Computed values

[harmonic transition-state theory on RPBE//rev-vdW-DF2] Si3H8* + F* -> SiH3SiH2SiH2* + HF* on Si/Ti-terminated Ti5Si3 (0001) (remark: the program warned about an electronic state; a much lower path may exist; only an estimate, as no saddle converged): 200 °C forward rate constant per site at unit coverages, log10(k/s⁻¹) = -11.4, 300 °C forward rate constant per site at unit coverages, log10(k/s⁻¹) = -7.2, 400 °C forward rate constant per site at unit coverages, log10(k/s⁻¹) = -4.1
[harmonic transition-state theory on RPBE//rev-vdW-DF2] elementary step *HfNI → *HfI + *N on the Hf/N-terminated (100) facet of HfN: base-10 logarithm of the forward reaction rate constant in s⁻¹ at 200 °C = -26.1, base-10 logarithm of the forward reaction rate constant in s⁻¹ at 300 °C = -19.4, base-10 logarithm of the forward reaction rate constant in s⁻¹ at 400 °C = -14.7, log10 of the reverse rate constant in s⁻¹ at 300 °C, per site at unit coverages = 5.5
[harmonic transition-state theory on r²SCAN+rVV10//rev-vdW-DF2] Al(N(CH3)2)2(EtCp)(ads) → Al(N(CH3)2)2(ads) + EtCp(ads) on RuAl(110) with mixed Al/Ru termination (remark: the same calculation in rev-vdW-DF2 missed its lab check on barriers; an adsorbate's ring lies on the surface, and has nearly left its metal; the slab's lower magnetic state isn't used): base-10 logarithm of the forward reaction rate constant in s⁻¹ at 200 °C = 6.7, base-10 logarithm of the forward reaction rate constant in s⁻¹ at 300 °C = 8.0, base-10 logarithm of the forward reaction rate constant in s⁻¹ at 400 °C = 8.9
[harmonic transition-state theory on rev-vdW-DF2] reaction Rh(CH2CHCHCH2)(Cp)* + O* → Rh(CH2CHCHCH2)* + cyclo[CH(O)CHCHCHCH]* on Rh(111) (remark: this method missed its lab check on barriers; an adsorbate's ring lies on the surface, and has nearly left its metal; a lower path, on which other bonds change too, may exist; only an estimate, as no saddle converged): 200 °C forward rate constant per site at unit coverages, log10(k/s⁻¹) = -3.4, 300 °C forward rate constant per site at unit coverages, log10(k/s⁻¹) = -0.6, 400 °C forward rate constant per site at unit coverages, log10(k/s⁻¹) = 1.3
[harmonic transition-state theory on optB88-vdW//rev-vdW-DF2] the reaction Cu(hfac)(cod)* → Cu(CF3C(O)CC(CF3)O)(cod)* + H* on Al-terminated θ-CuAl2(001) precovered with 3.8 C2H5 per nm², 1.83 nm² cell, cod: 1,5-cyclooctadiene, hfac: hexafluoroacetylacetonate (remark: the same calculation in rev-vdW-DF2 missed its lab check on clean surfaces' barriers; the layer rearranges into a higher form than its reference, and a lower one may exist; an adsorbed state may be short-lived; it may split as it lands; the surface itself rearranges; may be too fast, as any rise to the separated fragments isn't counted): base-10 logarithm of the forward reaction rate constant in s⁻¹ at 200 °C = -10.8, base-10 logarithm of the forward reaction rate constant in s⁻¹ at 300 °C = -6.6, base-10 logarithm of the forward reaction rate constant in s⁻¹ at 400 °C = -3.6
[harmonic transition-state theory on rev-vdW-DF2] PH3* → PH2* + H* on Al/Cu-terminated η2-CuAl(001) (axes b < c < a) (remark: this method missed its lab check on barriers): base-10 logarithm of the forward reaction rate constant in s⁻¹ at 200 °C = 8.0, base-10 logarithm of the forward reaction rate constant in s⁻¹ at 300 °C = 8.8, base-10 logarithm of the forward reaction rate constant in s⁻¹ at 400 °C = 9.3, log10 of the reverse rate constant in s⁻¹ at 300 °C, per site at unit coverages = 2.4, log10 γ at 300 °C, γ = reaction probability per gas-surface collision = -1.0
[harmonic transition-state theory on rev-vdW-DF2] fragmentation of surface-bound SiH3SiHSiH3 into SiH3SiH and SiH3 adsorbates on NiSi(010) (Ni and Si in the terminating layer, unit cell edges b < a < c) (remark: this method missed its lab check on barriers; the surface itself rearranges; an adsorbate has partly split): base-10 logarithm of the forward reaction rate constant in s⁻¹ at 200 °C = 10.5, base-10 logarithm of the forward reaction rate constant in s⁻¹ at 300 °C = 11.0, base-10 logarithm of the forward reaction rate constant in s⁻¹ at 400 °C = 11.3
[harmonic transition-state theory on rev-vdW-DF2] Br atom transfer from adsorbed SiBr2N(CH3)2 to the Si-terminated Mo5Si3(110) surface, leaving SiBrN(CH3)2* (remark: this method missed its lab check on barriers): base-10 logarithm of the forward reaction rate constant in s⁻¹ at 200 °C = 10.2, base-10 logarithm of the forward reaction rate constant in s⁻¹ at 300 °C = 10.7, base-10 logarithm of the forward reaction rate constant in s⁻¹ at 400 °C = 11.1, log10 of the reverse rate constant in s⁻¹ at 300 °C, per site at unit coverages = 2.6
[harmonic transition-state theory on RPBE//rev-vdW-DF2] the reaction CH3OH* → CH3* + OH* on Ir(211) precovered with 1.8 CH2CHCH2 per nm², 1.09 nm² cell: base-10 logarithm of the forward reaction rate constant in s⁻¹ at 200 °C = -3.0, base-10 logarithm of the forward reaction rate constant in s⁻¹ at 300 °C = -0.2, base-10 logarithm of the forward reaction rate constant in s⁻¹ at 400 °C = 1.7, log10 of the reverse rate constant in s⁻¹ at 300 °C, per site at unit coverages = -9.9, decadic logarithm of the reactive sticking coefficient at 300 °C in the absence of blocking by the layer = -17.2
[harmonic transition-state theory on optB88-vdW//rev-vdW-DF2] reaction Si2Cl6* → SiCl2SiCl3* + Cl* on Si-terminated CoSi2(111) precovered with 2.7 Me-amd per nm², 1.49 nm² cell, Me-amd: N,N'-dimethylacetamidinate (remark: the same calculation in rev-vdW-DF2 missed its lab check on clean surfaces' barriers; the layer has a lower arrangement that the search missed; the barrier may be too low, as DFT didn't follow the whole path; may be too fast, as any rise to the separated fragments isn't counted): base-10 logarithm of the forward reaction rate constant in s⁻¹ at 200 °C = 11.4, base-10 logarithm of the forward reaction rate constant in s⁻¹ at 300 °C = 11.7, base-10 logarithm of the forward reaction rate constant in s⁻¹ at 400 °C = 11.9, decadic logarithm of the reactive sticking coefficient at 300 °C in the absence of blocking by the layer = 0.0
[harmonic transition-state theory on rev-vdW-DF2] the reaction CH3CH(CH3)NCHCHNC(CH3)CH3* → CH3CH(CH3)NCHCNC(CH3)CH3* + H* on Ni(111) (remark: this method missed its lab check on barriers): base-10 logarithm of the forward reaction rate constant in s⁻¹ at 200 °C = 10.3, base-10 logarithm of the forward reaction rate constant in s⁻¹ at 300 °C = 10.8, base-10 logarithm of the forward reaction rate constant in s⁻¹ at 400 °C = 11.2, log10 of the reverse rate constant in s⁻¹ at 300 °C, per site at unit coverages = 7.7
[harmonic transition-state theory on rev-vdW-DF2] reaction cyclo[CCHCHCHCH]* → CHCHCHCHC* on Si-terminated HfSi(210) (axes b < c < a) (remark: this method missed its lab check on barriers; a much lower path may exist): base-10 logarithm of the forward reaction rate constant in s⁻¹ at 200 °C = -5.3, base-10 logarithm of the forward reaction rate constant in s⁻¹ at 300 °C = -2.0, base-10 logarithm of the forward reaction rate constant in s⁻¹ at 400 °C = 0.4, log10 k_r (s⁻¹) for the reverse reaction at 300 °C = 0.0
[harmonic transition-state theory on RPBE//rev-vdW-DF2] SiH2Cl2* scission to SiH2Cl* + Cl* on Si-terminated PtSi (011) (axis convention b < a < c) precovered by 15.8 Si nm⁻², in-plane cell area 1.58 nm² (remark: the search may have missed a lower arrangement of the layer; the reactant is unbound in this method, so this means little): base-10 logarithm of the forward reaction rate constant in s⁻¹ at 200 °C = 4.6, base-10 logarithm of the forward reaction rate constant in s⁻¹ at 300 °C = 5.9, base-10 logarithm of the forward reaction rate constant in s⁻¹ at 400 °C = 6.8
[harmonic transition-state theory on rev-vdW-DF2] reaction Al(CH3CH(CH2)CH3)2(MeCp)* → Al(CH3CH(CH2)CH3)(MeCp)* + CH3CH(CH2)CH3* on Al-terminated D023-ZrAl3(110) (remark: this method missed its lab check on barriers): base-10 logarithm of the forward reaction rate constant in s⁻¹ at 200 °C = 12.1, base-10 logarithm of the forward reaction rate constant in s⁻¹ at 300 °C = 12.3, base-10 logarithm of the forward reaction rate constant in s⁻¹ at 400 °C = 12.3, log10 of the reverse rate constant in s⁻¹ at 300 °C, per site at unit coverages = 6.1, log10 γ at 300 °C, γ = reaction probability per gas-surface collision = 0.0
[harmonic transition-state theory on RPBE//rev-vdW-DF2] the reaction (CH3)2NNH2* → N(CH3)2* + NH2* on Ru(0001) precovered with 2.9 PF3 per nm², 1.02 nm² cell (remark: may be too fast, as any rise to the separated fragments isn't counted): base-10 logarithm of the forward reaction rate constant in s⁻¹ at 200 °C = 9.1, base-10 logarithm of the forward reaction rate constant in s⁻¹ at 300 °C = 9.9, base-10 logarithm of the forward reaction rate constant in s⁻¹ at 400 °C = 10.4
[harmonic transition-state theory on RPBE//rev-vdW-DF2] reaction MoO2(acac)2* → MoO(acac)2* + O* on Mo(321) precovered with 7.8 O per nm², 1.67 nm² cell, acac: acetylacetonate (remark: the barrier may be far too high, as the top wasn't joined to the reactant; no saddle, as the path falls straight to the products; may be too fast, as any rise to the separated fragments isn't counted): base-10 logarithm of the forward reaction rate constant in s⁻¹ at 200 °C = -2.8, base-10 logarithm of the forward reaction rate constant in s⁻¹ at 300 °C = -0.5, base-10 logarithm of the forward reaction rate constant in s⁻¹ at 400 °C = 1.2, decadic logarithm of the reactive sticking coefficient at 300 °C in the absence of blocking by the layer = -14.2
[harmonic transition-state theory on r²SCAN+rVV10//rev-vdW-DF2] reaction Co(iPr-dad)2* → Co(iPr-dad)* + iPr-dad* on Co/Si-terminated CoSi(100) precovered with 20.5 Co per nm², 1.56 nm² cell, iPr-dad: 1,4-diisopropyl-1,4-diazabutadiene (remark: the same calculation in rev-vdW-DF2 missed its lab check on clean surfaces' barriers; the energy of spin polarization is rev-vdW-DF2's; the barrier may be far too high, as the path may not begin at the reactant's lowest pose; the surface itself rearranges; DFT didn't follow the whole path; the slab's lower magnetic state isn't used; may be too fast, as any rise to the separated fragments isn't counted; may be off by tenths of an eV, from the treatment of spin): base-10 logarithm of the forward reaction rate constant in s⁻¹ at 200 °C = -22.2, base-10 logarithm of the forward reaction rate constant in s⁻¹ at 300 °C = -16.1, base-10 logarithm of the forward reaction rate constant in s⁻¹ at 400 °C = -11.9
[harmonic transition-state theory on rev-vdW-DF2] reaction MoH(Cp)* → MoH* + (Cp)* on Mo/Si-terminated tetragonal MoSi2(110) (remark: this method missed its lab check on barriers; the saddle has no imaginary mode on a rigid slab): base-10 logarithm of the forward reaction rate constant in s⁻¹ at 200 °C = -15.2, base-10 logarithm of the forward reaction rate constant in s⁻¹ at 300 °C = -10.1, base-10 logarithm of the forward reaction rate constant in s⁻¹ at 400 °C = -6.5, log10 of the reverse rate constant in s⁻¹ at 300 °C, per site at unit coverages = 9.6
[harmonic transition-state theory on r²SCAN+rVV10//rev-vdW-DF2] *CH3NCH2 → *CH3NCH + *H over Pt(111) (remark: the same calculation in rev-vdW-DF2 missed its lab check on barriers): base-10 logarithm of the forward reaction rate constant in s⁻¹ at 200 °C = 7.7, base-10 logarithm of the forward reaction rate constant in s⁻¹ at 300 °C = 8.7, base-10 logarithm of the forward reaction rate constant in s⁻¹ at 400 °C = 9.5, log10 of the reverse rate constant in s⁻¹ at 300 °C, per site at unit coverages = 3.7, log10 γ at 300 °C, γ = reaction probability per gas-surface collision = 0.0
[harmonic transition-state theory on rev-vdW-DF2] the reaction Ti(CH3)Cl3* → Ti(CH3)Cl2* + Cl* on Al-terminated Al3Ti(110) precovered with 3.6 CH3CH(CH2)CH3 per nm², 1.4 nm² cell (remark: this method missed its lab check on clean surfaces' barriers; the barrier may be too high, as the path starts above the reactants' lowest state; DFT didn't follow the whole path; may be too fast, as any rise to the separated fragments isn't counted): base-10 logarithm of the forward reaction rate constant in s⁻¹ at 200 °C = 0.5, base-10 logarithm of the forward reaction rate constant in s⁻¹ at 300 °C = 2.4, base-10 logarithm of the forward reaction rate constant in s⁻¹ at 400 °C = 3.8, decadic logarithm of the reactive sticking coefficient at 300 °C in the absence of blocking by the layer = -9.4
[harmonic transition-state theory on rev-vdW-DF2] the reaction SiH4* → SiH3* + H* on Ni-terminated δ-Ni2Si(100) (axes b < a < c) precovered with 2.9 PF3 per nm², 1.05 nm² cell (remark: this method missed its lab check on clean surfaces' barriers): base-10 logarithm of the forward reaction rate constant in s⁻¹ at 200 °C = 13.0, base-10 logarithm of the forward reaction rate constant in s⁻¹ at 300 °C = 13.1, base-10 logarithm of the forward reaction rate constant in s⁻¹ at 400 °C = 13.1, decadic logarithm of the reactive sticking coefficient at 300 °C in the absence of blocking by the layer = 0.0
[harmonic transition-state theory on RPBE//rev-vdW-DF2] SiH2I2(ads) → SiHI2(ads) + H(ads) on TaSi2(10-12) (Si termination, Si precoverage 11.8 nm⁻²), in-plane cell area 1.53 nm² (remark: the reactant is unbound in this method, so this means little): base-10 logarithm of the forward reaction rate constant in s⁻¹ at 200 °C = 8.9, base-10 logarithm of the forward reaction rate constant in s⁻¹ at 300 °C = 9.5, base-10 logarithm of the forward reaction rate constant in s⁻¹ at 400 °C = 9.9
[harmonic transition-state theory on optB88-vdW//rev-vdW-DF2] reaction Ti(HN(CH3)2)(N(CH3)2)(NH2)(Cp)* → Ti(N(CH3)2)(NH2)(Cp)* + HN(CH3)2* on N/Ti-terminated TiN(100) (remark: the same calculation in rev-vdW-DF2 missed its lab check on barriers): base-10 logarithm of the forward reaction rate constant in s⁻¹ at 200 °C = 9.8, base-10 logarithm of the forward reaction rate constant in s⁻¹ at 300 °C = 10.4, base-10 logarithm of the forward reaction rate constant in s⁻¹ at 400 °C = 10.8, log10 of the reverse rate constant in s⁻¹ at 300 °C, per site at unit coverages = -2.5
[harmonic transition-state theory on RPBE//rev-vdW-DF2] NiCl2* + H* → NiCl* + HCl* over the Al/Ni-terminated (110) face of NiAl at an initial H coverage of 12.8 nm⁻², in-plane cell area 0.94 nm² (remark: the layer rearranges into a higher form than its reference, and a lower one may exist): 200 °C forward rate constant per site at unit coverages, log10(k/s⁻¹) = 7.1, 300 °C forward rate constant per site at unit coverages, log10(k/s⁻¹) = 8.5, 400 °C forward rate constant per site at unit coverages, log10(k/s⁻¹) = 9.4, log10 of the reverse rate constant in s⁻¹ at 300 °C, per site at unit coverages = 11.0